First-principles data

formula; space group; case; theory; remark; result
Si2N2O; Cmc21; C on N's site next to O on N's site; HSE06 hybrid DFT; C_N–O_N(0) is lower with its parts further apart; total magnetization for charge state q = 0 0 μ_B
AuNbNiZn; P4mm; -; r2SCAN meta-GGA; -; "electric field gradient Vzz at Nb 0.06 ×10²¹ V/m²; unsigned quadrupole coupling constant (QCC) of Nb 0.460 MHz; Nb NQR frequency ν_NQR (highest line) 0.077 MHz"
zinc-blende GeSi; -; Ru(Si) defect; HSE06 hybrid DFT; further charges may be stable; "E_ZPL (hole capture, initial charge -1) 0.95 eV; Franck–Condon shift for hole capture at charge -1 0.18 eV; mean phonon energy Eph for capture of a hole by the -1 charge state 27 meV; emission maximum assuming radiative hole capture by a center of charge -1 0.77 eV; emission bandwidth at 300 K for hole capture by a center of charge -1 0.24 eV"
Li2O(111) [Fm-3m]/GeSb2Te4(0001) [R-3m] junction; -; -; r²SCAN+rVV10 with HSE06 band edges; this method missed its lab check; CBM of Li2O relative to GeSb2Te4 5.65 eV
AgBaCoP; P4/nmm; -; r²SCAN with spin–orbit coupling; -; orbital moment of Co for a-axis magnetisation 0.011 μ_B
amorphous ZnSnO3; -; interstitial Co, mean over sites; r2SCAN meta-GGA; "the same calculation in HSE06 failed its lab check; a learned potential made the glass; only 3 of 6 sites gave a value"; charge-state transition level (+2/+1) referenced to the VBM 2.10 eV
AuBaN; C2/m; -; r²SCAN+rVV10; -; "electric field gradient Vzz at Au 18.6 ×10²¹ V/m²; Au quadrupolar asymmetry parameter ηQ 0.22"
Al12MnRu; Amm2; -; r2SCAN meta-GGA; -; 66 component of the elastic stiffness tensor in Voigt notation 44.5 GPa
AgCrTi2; P4/mmm; -; r2SCAN meta-GGA; -; mean spins by Hirshfeld partitioning (Cr) 2.28 μB
Fe5Ir; P4/mmm; 193Ir Mössbauer spectrum; r2SCAN meta-GGA; -; "Ir quadrupole splitting -0.10 mm/s; electric field gradient Vzz at Ir -0.68 ×10²¹ V/m²; Ir quadrupolar asymmetry parameter ηQ 0.00"
Lu2Sn2O7(110) [Fd-3m]/PbSe(110) [Fm-3m] junction; -; -; r²SCAN+rVV10 with HSE06 band edges; this method missed its lab check; CBM of Lu2Sn2O7 relative to PbSe 1.58 eV
Al6MgO10; Cm; -; r2SCAN meta-GGA; -; polaron-renormalized electron effective mass 1.1 m0